Calculated properties

Gd2Pd2In (P4/mbm) by r2SCAN meta-GGA -> V/N 22.4 Å³/atom
CoPtNi2 (I4/mmm) by PET-OMat-S (machine-learned potential) -> lowest optical phonon frequency at Γ (imaginary shown as negative) 149.6 1/cm